Calculated properties

The cadmium–germanium complex (CdGa–GeGa) in alpha-GaN (charge +1, spin 1/2, about C1 symmetry, nucleus: Ga with 4 N at 1.93 to 1.95 Å, 1.95 Å from the atom with the most spin, the higher in isotropic coupling's size of 2 such) was studied in DFT-HSE06 (remark: the isotropic part lacks core polarization), where its gallium-69 contact hyperfine constant equals -86.6 MHz and its ⁶⁹Ga anisotropic hyperfine parameter b (A∥ = a + 2b) equals 1.29 MHz.